Calculated properties

r2SCAN with HSE06 band edges run on Nb3Au on 3C-SiC(110) (remark: this method failed its lab check) finished: φ_Bn = 0.24 eV, φ_Bp = 1.98 eV
r2SCAN+rVV10 run on SnS2(0001) (P-3m1) covered by GeTe(111) (Fm-3m) finished: separation work = 0.28 J m-2, shortest distance across the interface = 2.78 Å, interface dipole = -0.55 eV
r2SCAN+rVV10 run on C2/m NbAs2(20-1) on R-3m GeSb2Te4(0001) finished: shortest distance across the interface = 2.90 Å, interface dipole = 0.72 eV
r2SCAN+rVV10 with HSE06 band edges run on Co2FeGa(111) (Fm-3m) contact on HfS2(0001) (P-3m1) (remark: this method failed a lab check: a barrier's change between two metals on one substrate) finished: φ_Bn = 0.23 eV, φ_Bp = 1.62 eV
r2SCAN+rVV10 with HSE06 band edges run on P6/mmm YSi2(10-10) on R3m InGaZnO4(11-20) (remark: this method failed a lab check: a barrier's change between two metals on one substrate) finished: φ_Bn = -0.06 eV, φ_Bp = 3.04 eV
r2SCAN+rVV10 run on film of Pt(111) on ZnO(11−20) (wurtzite type) (remark: this method failed a lab check: a work of adhesion's change between two substrates) finished: ideal work of separation (W_sep) = 1.52 J m-2, work of adhesion (lesser of the work of separation and twice the metal surface energy) = 1.52 J m-2, contact angle (CA) = 106 °
r2SCAN+rVV10 run on AgScSe2(10-14) (P-3m1) covered by AgLaOS(103) (P4/nmm) finished: separation work = 1.41 J m-2, shortest distance across the interface = 1.96 Å, interface dipole = -1.11 eV
r2SCAN with HSE06 band edges run on ZrO2/BiSi interface (remark: a learned potential made the glass; doubtful) finished: φ_Bp = 3.686 eV
r2SCAN+rVV10 run on MgSiAs2(001) (I-42d) covered by ScRh3(100) (Pm-3m) (remark: this method failed a lab check: work of separation) finished: separation work = 3.44 J m-2
r2SCAN+rVV10 run on ZrIr3(100) (Pm-3m) covered by Co2B(101) (I4/mcm) finished: separation work = 5.03 J m-2, shortest distance across the interface = 2.14 Å, contact potential difference Φ(film) − Φ(substrate) = -0.57 eV
HSE06 with spin–orbit coupling run on InAs0.4375P0.5625/In0.6875Al0.3125As0.1875P0.8125 on InP(001) finished: conduction band offset of the second layer with respect to the first layer = 0.530 eV, valence band offset of the first layer with respect to the second layer = 0.271 eV, calculated energy gap of the first layer = 0.896 eV, calculated energy gap of the second layer = 1.697 eV
r2SCAN+rVV10 run on film of W(110) on Ta-terminated Ta2B(001) (CuAl2 type) finished: ideal work of separation (W_sep) = 5.79 J m-2, work of adhesion (lesser of the work of separation and twice the metal surface energy) = 5.79 J m-2, contact angle (CA) = 61 °, equilibrium interface separation d_eq = 2.31 Å
r2SCAN+rVV10 with HSE06 band edges run on YPd3(110) (Pm-3m) contact on LiRhO2(10-14) (R-3m) (remark: this method failed a lab check: a barrier's change between two metals on one substrate) finished: φ_Bn = 2.00 eV, φ_Bp = 1.38 eV
r2SCAN with HSE06 band edges run on ZrO2/crystalline MoTaC2 interface (remark: a learned potential made the glass; doubtful) finished: φ_Bp = 3.779 eV
r2SCAN with hybrid band edges run on amorphous Ti2Y2O7 on GaN (remark: a learned potential made the glass; this method failed a lab check: barrier for electrons) finished: CBO (insulator minus the semiconductor) = 1.019 eV
r2SCAN with hybrid band edges run on Hf0.6Al0.4O1.8 on top of AlGaAs2 (remark: a learned potential made the glass; this method failed its lab check) finished: CBO (insulator minus the semiconductor) = 1.613 eV, VBO (barrier for holes from the semiconductor into the insulator) = 3.233 eV